Simulation summary

| Formula | Symmetry | System | Theory | Remark | Result |
|---|---|---|---|---|---|
| Ba2PdSe | No. 166 | - | DFT-LDA | - | hole effective mass (harmonic mean over directions) 0.283 m_e; Hill shear modulus 17.16 GPa; E_Hill 45.17 GPa; elastic stiffness c11 62.58 GPa; elastic stiffness c12 25.13 GPa |
| C6H4BCl3N2Se | No. 12 | at 1.5 GPa | DFT-LDA | doubtful | hole effective mass (harmonic mean over directions) 2.024 m_e |